{"formula": "Cu3 S4 Sb1", "sg": "P-43m", "xc": "DFT (r2SCAN)", "field gradient Vzz (Cu) [×10²¹ V/m²]": 2.81, "field gradient's asymmetry (Cu)": 0.00, "quadrupole coupling size (Cu) [MHz]": 14.9, "highest NQR line (Cu) [MHz]": 7.47, "field gradient Vzz (Sb) [×10²¹ V/m²]": 0.00, "field gradient Vzz (S) [×10²¹ V/m²]": 15.7}